DFT results

| Formula | Space group | Theory | Result |
|---|---|---|---|
| La2Ti2O5S2 | I4/mmm | r²SCAN | nearest neighbours (Ti–O) 1.79 Å; nearest neighbours (La–O) 2.55 Å; nearest neighbours (La–S) 2.89 Å |
| SrIn2O4 | Fd-3m | r²SCAN | nearest neighbours (In–O) 2.21 Å; nearest neighbours (Sr–O) 2.35 Å |
| In(TeO3)F | P2_1/c | r2SCAN+rVV10 | nearest neighbours (Te–O) 1.91 Å; nearest neighbours (In–O) 2.11 Å; nearest neighbours (In–F) 2.19 Å |
| Mg4V2O9 | P-3c1 | r²SCAN | nearest neighbours (V–O) 1.77 Å; nearest neighbours (Mg–O) 1.98 Å |
| baddeleyite-type titanium dioxide | P2_1/c | r²SCAN | nearest neighbours (Ti–O) 1.86 Å |
| Tb(OH)2Cl | P2_1/m | r2SCAN+rVV10 | nearest neighbours (O–H) 0.97 Å; nearest neighbours (Tb–O) 2.33 Å; nearest neighbours (H–Cl) 2.44 Å |
| CaLaCrSnO6 | Pc | r2SCAN+U | nearest neighbours (Cr–O) 2.00 Å; nearest neighbours (Sn–O) 2.05 Å; nearest neighbours (Ca–O) 2.36 Å; nearest neighbours (La–O) 2.39 Å |
| Ag3InGa2Se6 | I-4 | r2SCAN+rVV10 | nearest neighbours (Ga–Se) 2.41 Å; nearest neighbours (In–Se) 2.59 Å; nearest neighbours (Ag–Se) 2.62 Å |
| HoPS | Pnma | r²SCAN | nearest neighbours (P–P) 2.24 Å; nearest neighbours (Ho–S) 2.72 Å |
| ZnInPS | R3m | r²SCAN | nearest neighbours (Zn–P) 2.34 Å; nearest neighbours (Zn–S) 2.45 Å; nearest neighbours (In–P) 2.49 Å |
| Sr3Ni2O5 | Immm | r2SCAN+U | nearest neighbours (Ni–O) 1.89 Å; nearest neighbours (Sr–O) 2.52 Å |
| BaGa2GeSe6 (BGGSe) | P1 | r2SCAN+rVV10 | nearest neighbours (Ge–Se) 2.35 Å; nearest neighbours (Ga–Se) 2.38 Å; nearest neighbours (Ba–Se) 3.50 Å |
| RbGdS2 | R-3m | r2SCAN+rVV10 | nearest neighbours (Gd–S) 2.79 Å; nearest neighbours (Rb–S) 3.31 Å |
| SmSI | R-3m | r2SCAN+rVV10 | nearest neighbours (Sm–S) 2.74 Å; nearest neighbours (Sm–I) 3.30 Å |
| LaB2O4Cl | P-1 | r²SCAN | nearest neighbours (B–O) 1.32 Å; nearest neighbours (La–O) 2.41 Å; nearest neighbours (B–Cl) 2.86 Å |
| CrVF6 | R-3 | r2SCAN+U | nearest neighbours (Cr–F) 1.91 Å; nearest neighbours (V–F) 1.94 Å |
| Cs2TiGe3O9 | P63/m | r²SCAN | nearest neighbours (Ge–O) 1.72 Å; nearest neighbours (Ti–O) 1.96 Å; nearest neighbours (Cs–O) 3.10 Å |
| CrSbS3 | Pnma | r2SCAN+rVV10 | nearest neighbours (Cr–S) 2.37 Å; nearest neighbours (Sb–S) 2.52 Å |
| Mg5ZnN4 | Pmmn | r²SCAN | nearest neighbours (Zn–N) 2.04 Å; nearest neighbours (Mg–N) 2.05 Å |
| NdVO4 (neodymium vanadate) | I4_1/amd | r²SCAN | nearest neighbours (V–O) 1.71 Å; nearest neighbours (Nd–O) 2.42 Å |
| SrCrTeO6 | P-31c | r²SCAN | nearest neighbours (Cr–O) 1.92 Å; nearest neighbours (Te–O) 1.93 Å; nearest neighbours (Sr–O) 2.54 Å |
| Y2TeS2 | Immm | r2SCAN+rVV10 | nearest neighbours (Y–S) 2.71 Å; nearest neighbours (Y–Te) 3.06 Å |
| SrGeF6 (strontium hexafluorogermanate) | R-3 | r²SCAN | nearest neighbours (Ge–F) 1.80 Å; nearest neighbours (Sr–F) 2.44 Å |
| Ho3CuSiS7 | P63 | r²SCAN | nearest neighbours (Si–S) 2.10 Å; nearest neighbours (Cu–S) 2.22 Å; nearest neighbours (Ho–S) 2.74 Å |
| SrBi4S7 | Cm | r2SCAN+rVV10 | nearest neighbours (Bi–S) 2.66 Å; nearest neighbours (Sr–S) 2.94 Å |
| Cu8O7 | Cm | r²SCAN | nearest neighbours (Cu–O) 1.84 Å |
| CeScS3 | Pnma | r²SCAN | nearest neighbours (Sc–S) 2.54 Å; nearest neighbours (Ce–S) 2.83 Å |
| Ca2AgSbO6 | P2_1/m | r²SCAN | nearest neighbours (Sb–O) 1.94 Å; nearest neighbours (Ag–O) 2.00 Å; nearest neighbours (Ca–O) 2.29 Å |
| ZrWO4 | I4_1/amd | r2SCAN+U | nearest neighbours (W–O) 2.16 Å; nearest neighbours (Zr–O) 2.19 Å |
| Ag2MoTe4O12 | C2/c | r²SCAN | nearest neighbours (Mo–O) 1.74 Å; nearest neighbours (Te–O) 1.85 Å; nearest neighbours (Ag–O) 2.40 Å |
| Sr4FeRuO8 | Cmmm | r2SCAN+U | nearest neighbours (Ru–O) 1.92 Å; nearest neighbours (Fe–O) 1.99 Å; nearest neighbours (Sr–O) 2.43 Å |
| Li3BN2 (lithium boron nitride) | P4_2/mnm | r²SCAN | nearest neighbours (B–N) 1.34 Å; nearest neighbours (Li–N) 1.94 Å |